{"compound": "CsInTe2", "space_group": "No. 15", "method": "r²SCAN+rVV10", "magnetic moment [μB/atom]": 0.00}
{"compound": "GeSe2", "space_group": "No. 137", "method": "r²SCAN+rVV10", "magnetic moment [μB/atom]": 0.00}